Calculated properties

two-layer pseudowollastonite (CaO3Si) [C2/c] by r2SCAN -> shortest distance from Ca to its first shell of neighbours 2.272 Å, longest distance from Ca to its first shell of neighbours 2.650 Å
CaO2 [C2/c] by r2SCAN -> shortest distance from Ca to its first shell of neighbours 2.397 Å, longest distance from Ca to its first shell of neighbours 2.441 Å
CaMgAsO4F [C2/c] by r2SCAN -> shortest distance from Ca to its first shell of neighbours 2.240 Å, longest distance from Ca to its first shell of neighbours 2.634 Å